* wurtzite Zn0.67Mg0.33O(0001) sandwiched between short-circuited Zr(0001) electrodes, 8 cation planes thick, ordered alloy with zigzag chains of the rarer cation, hcp Zr strained to fit the film, single domain, at the interface that the polarization points away from: r2SCAN+rVV10 (remark: not checked against measurements; an interface reacted) N_contacts/A for Mg(film)–Zr(electrode) 11.0 per nm², length of the shortest contact between magnesium in the film and zirconium in the electrode 3.02 Å, mean contact distance between the film's magnesium and the electrode's zirconium atoms 3.03 Å